DFT results

With harmonic transition-state theory on RPBE//rev-vdW-DF2, we obtain for the reaction Ru(cymene)(chd)* → Ru(chd)* + cymene* on Ru(0001) precovered with 0.6 cymene per nm² (1.59 nm² cell, chd: 1,3-cyclohexadiene, cymene: p-cymene) (remark: the barrier may be too high, as the path starts above the reactants' lowest state; may be too fast, as any rise to the separated fragments isn't counted; the reactant is unbound in this method, so this means little) a log10(k1/s⁻¹), forward step, T = 200 °C of 4.6, a log10(k1/s⁻¹), forward step, T = 300 °C of 6.1 and a log10(k1/s⁻¹), forward step, T = 400 °C of 7.1.

Calculations on the elementary step MoOF₂* + * → MoOF* + F* on Mo(110) with harmonic transition-state theory on RPBE//rev-vdW-DF2 yield a log10(k1/s⁻¹), forward step, T = 200 °C of 7.1, a log10(k1/s⁻¹), forward step, T = 300 °C of 8.1, a log10(k1/s⁻¹), forward step, T = 400 °C of 8.8 and a common logarithm of the rate constant of the back reaction in s⁻¹ per site, at 300 °C and unit coverages of 5.6.

Calculations on the elementary step RhCl(PF₃)₂* + * → Rh(PF₃)₂* + Cl* on Rh(211) with harmonic transition-state theory on RPBE//rev-vdW-DF2 (remark: a bond is so stretched that an adsorbate may be little more than its pieces; it probably has a faster way to split) yield a log10(k1/s⁻¹), forward step, T = 200 °C of 12.0, a log10(k1/s⁻¹), forward step, T = 300 °C of 12.0 and a log10(k1/s⁻¹), forward step, T = 400 °C of 12.1.